Simulation summary

crystal  symmetry  case  method  remark  result
palladium tin selenide (PdSnSe2)  R-3m, #166  (11-20) facet, d_slab = 5.9 Å  HSE06  -  computed bandgap energy 0.00 eV
Hf2SnS4Se2  P3m1  P substituting for S (site 4 of 4), 1 in 16  HSE06+D3(BJ)  doubtful: a missing or small moment may come from starting with too little spin, or none  computed largest eigenvalue gap in the neighborhood of the Fermi level 0.914 eV; computed highest occupied to lowest unoccupied eigenvalue gap 0.000 eV; net magnetic moment of the simulation cell (spin only) 0.000 μB; maximum spin magnetic moment on a single atom 0.000 μB
Co-Pd-Au-Sn compound CoPdAu2Sn4  C2/m, #12  -  PBEsol  -  incompressibility 115 GPa
scheelite-type BiLiF4  -  -  PBEsol  -  computed minimum direct band gap 5.035 eV
silver copper titanium sulfide (AgCu2TiS4)  I-42m, #121  selenium replacing sulfur, substituted fraction x = 1/16  r2SCAN  -  lattice parameter along the a axis 5.427 angstrom; cell length c 10.80 angstrom; average distance from the dopant site to its 4 nearest neighbors 2.479 angstrom; relative variation of the volume per atom 0.849 %
WV3Se8  Cm  sheet, 2 layers  HSE06+D3(BJ)  -  maximum spin magnetic moment on a single atom 1.416 μB
barium palladium phosphide (BaPd2P2)  Cmme, #67  nickel replacing palladium (4-fold site), substituted fraction x = 1/12  r2SCAN  -  density of states within about 0.4 eV of the Fermi energy 0.516 states/eV per atom
δ-Al3Pd2  -  titanium replacing palladium, substituted fraction x = 1/18  PBEsol+DMFT  -  maximum long-time d-shell magnetic moment in the paramagnetic phase 0.500 μB; largest instantaneous d-electron local moment 1.759 μB